First-principles data

Mg2Al2Se5 (#164), external pressure of 2 GPa; PBEsol+D3(BJ); mean electron effective mass: 0.18 m_e
K4CdAs2 (#166); vdW-DF3-opt2; mean electron effective mass: 0.22 m_e
C7H8O2S (#2); HSE06+D3; mean electron effective mass: 2.71 m_e
Sc2CF2 (#166); r2SCAN+rVV10; mean electron effective mass: 0.67 m_e